Computed values

- rhombohedral ordered In$_{0.6}$Al$_{0.4}$As$_{0.2}$Sb$_{0.8}$ (space group R3m): LAK (remark: doubtful: it includes the strain energy of another functional's geometry) E$_{form}$ -0.25 eV atom⁻¹
- rhombohedral Cu$_{2}$AgPt (space group R$\bar{3}$m): GGA-PBEsol volume 13.7 Å^3/atom